orthorhombic CoTeI (space group Pmmn), atomically thin sheet, 1 monolayer; GAM; electron work function 5.07 eV
KIO2F2 (space group Pca21), (100) surface, 8.3 Å film; r²SCAN+D4; specific surface energy 0.31 J/m2
hexagonal CuKTe (space group P6̄m2), (112̄0) surface plane, 19.7 Å thick layer; HISS; EA 2.26 eV
gamma′-Co₃Ta; LDA; average DOS within approximately ±0.4 eV of the Fermi level 1.121 states/eV per atom
L12 TiAl3 (space group Pm-3m), Ge substituting for Al, 1 in 24; SevenNet-0 (machine-learned potential); ΔE_sub 0.06 eV
monoclinic SbSeCl (space group P2₁/m), neutral Se_Sb, calculated in a cell of 24 atoms; DD-r²SCANH (remark: doubtful); theoretical largest gap near EF 0.750 eV
monoclinic ordered Ba₀.₅Sr₀.₂₅Ca₀.₂₅Se (space group P2/m), neutral Baᵢ, relative to the pure elements, supercell of 32 atoms; BLYP (remark: doubtful: it includes the strain energy of another functional's geometry); E_form 3.85 eV
Fe5CoNi4 (space group P4/mmm), (110) surface, 5.2 Å film; HSE06 (remark: doubtful); electron spin polarization in an energy window around EF 0.60 %
La5ZnPb3 (space group P63/mcm); HSE06; elastic constant C33 61.60 GPa; elastic constant C44 23.72 GPa; Poisson's ratio νH in the Hill approximation 0.292; longitudinal sound speed in the polycrystalline material 3.216 km/s; polycrystalline transverse sound velocity 1.743 km/s; Debye temperature from elastic constants 181.7 K
cubic AuMg₃N (space group Pm3̄m), neutral V_N, relative to the pure elements, supercell of 40 atoms; PET-OMat-S (machine-learned potential); E_form 1.57 eV
orthorhombic LaAsS (space group Pnma), Te_S, 1/8 substitution; r2SCAN; unit-cell parameter a 18.08 Å; b-axis lattice constant 4.000 Å; cell length c 4.114 Å; average distance from the dopant site to its 5 nearest neighbors 3.070 Å; change in average atomic volume 3.052 %
monoclinic ordered InP₀.₅Sb₀.₅ (space group Pm), Cd_In (site 4 of 6), 1/12 substitution; r²SCAN+rVV10 (remark: doubtful); ΔE_sub 0.58 eV